DFT results

* Ge3As4 [Fd-3m]: rev-vdW-DF2 energy of formation 0.24 eV per atom
* CaSn4S5 [No. 71]: vdW-DF3-opt1 (remark: doubtful: it includes the strain energy of another functional's geometry) energy of formation -0.92 eV per atom
* PbHgSTe [No. 25]: HSE06 hybrid DFT energy of formation -0.28 eV per atom
* Ta3Sc2Zn [P4/mmm]: PET-OMat-S (machine-learned potential) energy of formation 0.15 eV per atom